DFT results

Within PBE0-D3(BJ)//ωB97X-D3(BJ), the gas-phase dissociative electron attachment e⁻ + NHiPr → iPr⁻ + NH (parent molecule: isopropylaminyl radical) (remark: not checked against measurements) is found to have a reaction threshold energy from thermochemistry at 0 K of 3.67 eV.
An O atom (neighbours Ga at 1.85 Å (which has 4 O), Zn at 1.91 Å (3 O), Zn at 2.06 Å (4 O), Zn at 2.08 Å (3 O); 3.04 Å from the defect) at an O vacancy (charge 0; the missing O was bonded to 1 Ga and 3 Zn; nearest metals Ga at 1.6 Å, Zn at 1.7 Å, Zn at 2.5 Å, Zn at 2.6 Å and Zn at 3.7 Å) in low-density amorphous InGaZnO₄ (5.24 g/cm³) (1 eV broadening, energies calibrated against the measured ZnO peak) was studied in r2SCAN with half a core hole (remark: such values missed their lab check; a learned potential made the glass), where its O K-edge onset energy (σ = 0.25 Mb) equals 532.33 eV, its O K-edge XAS intensity-weighted average energy (IWAE, 528–548 eV) equals 539.00 eV, its O K-edge XAS peak position (1st of 4 peaks) equals 533.2 eV, its O K-edge absorption peak energy (2nd of 4 peaks) equals 535.6 eV, its energy position of peak 3 of 4 in the O K-edge absorption spectrum equals 537.3 eV and its O K-edge XANES peak energy (peak 4 of 4) equals 543.7 eV.
Within HSE06 hybrid DFT, a vacancy on the oxygen sublattice complexed with a carbon-for-silicon substitution in low quartz (SiO₂) (lowest-energy configuration for each charge state) (remark: depends on the cell's size; not checked against measurements) is found to have a V_rel (q = -1, EF = VBM) of -36.3 Å³ and a relaxation volume of the defect with charge -1, electron chemical potential at the CBM of -53.1 Å³.
The reaction Si2H6(g) → SiH3* + SiH3* (dissociative adsorption; the two halves go to facing atoms of two dimer rows) at whichever two nearby dimer atoms give the lowest path (bare Si and bare Si) on clean Si(001)-2×1, strained by −1.5% in its plane (2.29 nm² cell) was studied in RPBE//r2SCAN+rVV10 (remark: not checked against measurements; a state with two lone dangling bonds may have a lower, spin-polarized form), where its energy of reaction, from isolated reactants to product equals -1.12 eV.
Within DD-PBE0 on r2SCAN geometries, an extra Ni atom in amorphous SiO2 (charge 0, mean over cells' lowest sites) (remark: not checked against measurements; a learned potential made the glass; an electronic state is unsure; this method may prefer other sites) is found to have a solution energy relative to a free Ni atom of 0.13 eV.
Within PW6B95-D3(BJ)//ωB97X-D3(BJ), the entrance-channel complex of the gas-phase HfCl₄ + Si(NH₂)₄ → Hf(NHSi(NH₂)₃)Cl₃ + HCl reaction (singlet; second reactant: a molecular model of an amino group; surface modeled: silicon nitride) (remark: not checked against measurements) is found to have a relative enthalpy at 298 K (vs. separated reactants) of -158.0 kJ mol⁻¹.
A vacancy on the oxygen sublattice complexed with a chlorine-for-oxygen substitution in Cu₂O (Pn3̄m) (net charge +1 e) was studied in r2SCAN meta-GGA (remark: such values missed their lab check, which had only other elements), where its Cu 2p XPS binding energy shift from the pristine host (initial-state approximation, one atom 0.5 Å away from the defect center) equals 0.54 eV, its initial-state Cu 2p BE shift vs. the perfect crystal (avg. of 3 atoms, 2.8 Å from defect center) equals 0.47 eV, its initial-state Cu 2p BE shift vs. the perfect crystal (avg. of 6 atoms, 3.0 Å from defect center) equals 0.58 eV, its Cu 2p XPS binding energy shift from the pristine host (initial-state approximation, one atom 3.2 Å away from the defect center) equals 0.78 eV and its initial-state Cu 2p BE shift vs. the perfect crystal (avg. of 2 atoms, 3.3 Å from defect center) equals 0.78 eV.
Within DFT (PBEsol), h-BN-like GaN with 41.7% Sc substitution on the cation sublattice, layers constrained to be planar (film constrained in plane to the (0001) net of the wurtzite phase, equibiaxial strain +1%, alloy modeled by one Ga₂₈Sc₂₀N₄₈ SQS) (remark: the same calculation in HSE06 missed its lab check) is found to have a calculated Eg (counting any defect levels) of 1.73 eV.
Within RPBE//rev-vdW-DF2, the surface reaction CoCl(ads) + H(ads) → Co(ads) + HCl(ads) on Co/Si-terminated CoSi₂(110) (remark: this method puts whole depositions too far uphill) is found to have an energy change of the surface reaction, each species adsorbed on its own of 0.37 eV.
Within ωB97M-V//ωB97X-D3(BJ), the gas-phase dissociation AlCl(NMe3) → Al(NMe3) + Cl (remark: not checked against measurements) is found to have a ΔE_diss(0 K) of 5.33 eV.
fluorinated m-ZrO₂(1̄11) (18.0 F/nm²) with adsorbed CH₄ (adsorbed as the whole molecule, 0.75 per square nanometre) was studied in r2SCAN+rVV10 (remark: not checked against measurements; the surface is metastable, as it has a lower form), where its energy of adsorption, negative when adsorption is favorable equals -0.19 eV.
Within optB88-vdW//rev-vdW-DF2, CH₃OH* → CH₃O* + H* on Rh(211) (remark: the same calculation in rev-vdW-DF2 missed its lab check) is found to have an activation energy from the adsorbed reactant of 0.58 eV and a transition-state level on the energy profile, with the gas-phase reactant as zero of -0.28 eV.